Fe4Co3Ni (I4/mmm)
functional: DFT (PBEsol)
N(E) within ~0.2 eV of EF: 1.067 states/eV per atom
spin polarisation in the vicinity of the Fermi level: -74.12 %
largest single-site spin moment (m_max): 2.682 μB

ordered CdS₀.₇₅Te₀.₂₅ (C2/c, No. 15)
functional: DFT (PBEsol)
volume: 21.7 A^3/atom

MnPt2Al (Cmmm)
functional: rVV10
remark: not the ground state
magnetic moment per atom: 1.04 μB per atom

VTlF₈ (Amm2, No. 38), -1% uniaxial strain along [001]
functional: evGW0@r2SCAN
calculated band gap Eg: 4.62 eV

KInBr3 (R3), on the lattice of KInCl3
functional: GW (G₀W₀@r2SCAN)
calculated band gap Eg: 2.40 eV

V₂Fe₂O₇ (C2/c, No. 15)
functional: DFT (PBEsol)
volume: 13.2 A^3/atom

Ta₄MgCaO₁₀ (Amm2, No. 38)
functional: r2SCAN meta-GGA
formation energy from the elements: -2.71 eV per atom

Cr₃Ge (Fm-3m, No. 225)
functional: DFT (PBEsol)
volume: 11.9 A^3/atom

BiSn₂Ag₁₂Sb (I4/mmm, No. 139)
functional: r2SCAN meta-GGA
calculated band gap Eg: 0.00 eV

TaCd₂ScO₆ (P4/mmm, No. 123)
functional: r2SCAN meta-GGA
volume: 12.9 A^3/atom

LaY2RhPd2Sn3 (Amm2)
functional: mBEEF
volume: 22.0 A^3/atom

CoRh₂Nb (Ama2, No. 40)
functional: DFT (PBEsol)
θD from the mean sound velocity: 492.0 K